Crystal  Symmetry  Case  Functional  Result
Ti3VN3  Cm  -  GGA-PBEsol  total magnetic moment per atom 0.00 μ_B/atom
BaTeF6  P-1  -  r2SCAN+rVV10  rigidity modulus 17 GPa; Young's modulus E 45 GPa
Ni3SiO6  R3  -  r2SCAN+U  average volume per atom 8.9 Å³/atom
GdAlSiO  R-3m  -  HSE  calculated energy band gap 0.31 eV
ZnTi3O7  Cc  -  HSE  formation energy from the elements -2.82 eV atom⁻¹
BeSiS3  I-42d  -  r²SCAN  total magnetic moment per atom 0.00 μ_B/atom
Cu3AlSi2B12  P42/mmc  -  r2SCANh  calculated energy band gap 0.00 eV
BaZn(O2)2  F222  -  HSE  formation energy from the elements -1.24 eV atom⁻¹
tungsten molybdenum sulfide (WMoS4)  P-3m1  temperature: 300  r2SCAN+rVV10  lattice thermal conductivity along the most conductive direction at room temperature (dispersion-corrected r2SCAN) 145.3 W m⁻¹ K⁻¹; isotopically pure average lattice thermal conductivity at room temperature (r2SCAN, BTE) 121.92 W m⁻¹ K⁻¹; four-phonon scattering rate of heat-carrying phonons normalized to their total rate at room temperature (Boltzmann equation, r2SCAN functional) 3.5 %; thermal-conductivity-weighted median phonon mean free path at room temperature from r2SCAN BTE calculations 278.9 nm; aa component of the lattice thermal conductivity tensor at room temperature (BTE with r2SCAN force constants) 145.28 W m⁻¹ K⁻¹; BTE-calculated b-direction phonon thermal conductivity κ_ph at room temperature in r2SCAN 145.28 W m⁻¹ K⁻¹
TiSi39C40  Pmm2  (010) slab  r²SCAN  γ_surf 2.95 J m⁻²
CoCrB2O6  C2/c  -  r2SCAN+U  highest magnetic moment on any atom 2.41 μB; net magnetization 0.00 T; energy of the lowest non-ferromagnetic order relative to the ferromagnetic state -3 meV per magnetic atom
NaTaO2  P63/mmc  temperature: 300  HSE  lattice contribution to the thermal conductivity at room temperature, maximum over all directions (Boltzmann transport, HSE06) 68.32 W m⁻¹ K⁻¹; direction-averaged LTC in the isotopically pure limit at room temperature (phonon BTE at the HSE06 level) 47.81 W m⁻¹ K⁻¹; fractional four-phonon scattering rate Γ_4/Γ_tot of heat-carrying phonons at room temperature from the HSE06 Boltzmann transport equation (BTE) 6.9 %; thermal-conductivity-weighted median phonon mean free path at room temperature from HSE06 BTE calculations 74.1 nm; a-axis lattice thermal conductivity at room temperature (BTE, HSE06) 68.32 W m⁻¹ K⁻¹; HSE06 phonon thermal conductivity in the b direction at room temperature from Boltzmann transport theory 68.32 W m⁻¹ K⁻¹